Computed values

DFT-PBE predicts that S_N (next to 3 Al and 1 Ga) in Ga3AlN2P2 in No. 156 (substitution level 1/8) has a computed highest occupied to lowest unoccupied eigenvalue gap of 0.000 eV.
WC gives InGe14Si3 in No. 143 (distant dopant pair) a computed highest occupied to lowest unoccupied eigenvalue gap of 0.000 eV.
DFT-PBEsol gives S_Cl in Pt2NCl in No. 115 (substitution level 1/8) a computed highest occupied to lowest unoccupied eigenvalue gap of 0.000 eV.
DFT-PBEsol gives Sn_In in InAs in No. 156 (substitution level 1/18) a computed highest occupied to lowest unoccupied eigenvalue gap of 0.000 eV.
DFT-PBE predicts that neutral O_i in PbSi5C6 in No. 156 (36-atom supercell) has a computed highest occupied to lowest unoccupied eigenvalue gap of 0.099 eV.
DFT (LDA) predicts that chalcopyrite CuGaSe2 (ε_biaxial = +0.75%, strain plane (001)) has a computed highest occupied to lowest unoccupied eigenvalue gap of 0.161 eV.
B3LYP gives neutral v_As (next to 4 In) in In5GaP4As2 in No. 1 (24-atom supercell) (remark: doubtful: the step to a band edge, which was taken from another method's bands, may not hold here) a computed highest occupied to lowest unoccupied eigenvalue gap of 0.000 eV.
rVV10 predicts that Li_C (site 1 of 2) in 2H graphite (C) (substitution level 1/48) (remark: doubtful: the moment doesn't fit the electron count, so bands are partly filled on this k-mesh) has a computed highest occupied to lowest unoccupied eigenvalue gap of 0.000 eV.
DFT-PBE predicts that Ti_Sc in rock-salt ScN in No. 225 (x_Ti = 6.25%) has a computed highest occupied to lowest unoccupied eigenvalue gap of 0.000 eV.
r2SCANh gives neutral v_Sn in SnSi7 in No. 215 (32-atom supercell) a computed highest occupied to lowest unoccupied eigenvalue gap of 0.000 eV.
HSE06@PBE predicts that N_O (3-fold site) in Zr2HfGeO8 in No. 82 (substitution level 1/16) has a computed highest occupied to lowest unoccupied eigenvalue gap of 2.765 eV, a M_tot per cell of 1 Bohr magnetons and a maximum site-projected spin moment of 0.262 Bohr magnetons.
DFT-PBEsol predicts that neutral As_Ga (next to 4 P) in Ga5P2As2Sb in No. 8 (30-atom supercell) has a computed highest occupied to lowest unoccupied eigenvalue gap of 0.000 eV.
DFT-PBEsol gives Ca_Y in YSc2N3 in No. 12 (substitution level 1/5) a computed highest occupied to lowest unoccupied eigenvalue gap of 0.000 eV.
PBE0 predicts that silver on the beryllium site (site 1 of 3) in rhombohedral ZnBe<sub>3</sub>Te<sub>4</sub> in #160 (1-in-12 replacement) has a computed highest occupied to lowest unoccupied eigenvalue gap of 0.000 eV.
DFT (LDA) gives In substituting for Cd (site 6 of 8) in Cd8Se3Te5 in Pm (6.25% In) a computed highest occupied to lowest unoccupied eigenvalue gap of 0.000 eV.
DFT-PBE gives neutral P_Ga (site 1 of 3) in InGaP2 in No. 156 (36-atom supercell) a computed highest occupied to lowest unoccupied eigenvalue gap of 0.000 eV.